a single Rh adatom on W(110), with half a layer of O in threefold hollows (2×1) was studied in rev-vdW-DF2 (remark: the same calculation in r2SCAN+rVV10 missed its lab check on metal adatoms; the adatom is metastable, as it's lower once it enters or rearranges the surface), where its adsorption energy referenced to the isolated gas-phase atom (negative if bound) equals -5.441 eV.